DFT results

formula & symmetry & system & method & remark & result \\
\hline
a-SiO2 with an OH site density of 4.1 sites/nm² & - & tetraisopropoxohafnium adsorbed on a full inhibitor layer of acetic acid (bound by AcOH + OH* → C2H3O2* + H2O; 3.4 per nm²), 1.45 nm² surface unit cell, gas-phase pressure of 10 Pa & transition-state theory on optB88-vdW//r2SCAN+rVV10 & not checked against measurements; one patch of a glass that a learned potential made; the slab has a lower form; with estimated vibrations & log10(equilibrium coverage) of the molecularly adsorbed species at 250 °C, as a fraction of sites and with reactions neglected -1.1 \\
amorphous silicon oxycarbide with 9% C and no H (modelled as Si42C10O64) & - & one Ar atom, at one cell's lowest site, centred 3.45 Å from the nearest atom of the undisturbed glass, closest contact Ar to O 3.45 Å & rev-vdW-DF2 on r2SCAN+rVV10 geometries & not checked against measurements; the glass is a bond-switching model & binding energy of the dissolved species in the host (free gas as zero, negative if bound) -0.28 eV \\
iridium & - & - & optB88-vdW & - & percentage deviation of the relaxed volume from the rev-vdW-DF2 result 1.7 % \\
reactant-side complex (gas-phase ligand exchange, IrF6 + SiH3N(CH3)2 → Ir(N(CH3)2)F5 + SiH3F) & - & multiplicity = 4 & ωB97X-D3(BJ) & - & d(Ir–F) for the bond broken by the reaction 1.96 angstrom; Mayer bond order of the reaction's scissile Ir–F bond 0.56; d(Si–N) for the bond broken by the reaction 1.83 angstrom; Mayer bond order of the reaction's scissile Si–N bond 0.80; Ir–N distance (bond formed in the reaction) 3.66 angstrom; Ir–N Mayer BO (bond made in the reaction) 0.00 \\
P42/nmc tetragonal ZrO2 containing 6.25% germanium on the metal sites & - & epitaxially strained to the (001) plane of the polar phase at +1% biaxial strain, in its own lowest-energy orientation, single Zr30Ge2O64 SQS & LDA & not checked against measurements; the tetragonal cell is distorted, and is tetragonal only on average & computed electronic band gap (counting any defect levels) 4.20 eV \\
silver & Fm-3m & freestanding (111) thin film (t = 3.08 nm), number of atomic layers N = 13 & PBEsol on rescaled r2SCAN geometries & this method missed its lab check on elements' work functions & work function 4.63 eV \\
silicon on Al sites in the Al3Sc(111) / Ti-terminated TiN(111) coincidence interface & - & 1 solute per 0.87 nm², 1:4 surface unit cell match, twist angle 0°, TiN strain -3.4% and -3.4% & r2SCAN & not checked against measurements; an idealized interface, with no sites tried inside the TiN; the conductor would break within itself first & E_seg at the TiN fracture surface vs. a bulk Al3Sc substitutional site (negative = bound) 0.41 eV \\
Pca2₁ Hf0.5Zr0.5O2 with 6.25% Ge on the cation sites & - & stress-free, one Hf15Zr15Ge2O64 SQS, homogeneous ferroelectric reversal, oxygen shifting across the cation planes via the Pbcm phase & r2SCAN+rVV10 & - & V/N_cation at the transition state 32.34 Å³; computed electronic band gap (at the transition state) 4.15 eV \\